With HSE06 on r2SCAN geometries, we obtain for N on Si's site at the Si core of the 90° Shockley partial in SiC (F-43m) (Burgers vector 1/6⟨112⟩, line along ⟨110⟩, glide plane (111), core structure: glide set, with the double-period reconstruction, one defect per 12.3 Å of line) (remark: the same calculation in r2SCAN missed its lab check in Si; the core shifts or is rebuilt, so it depends on the defects' spacing) a dislocation binding energy of the defect with charge +1, positive if attractive of 2.77 eV and a dislocation binding energy of the defect with charge 0, positive if attractive of 3.42 eV.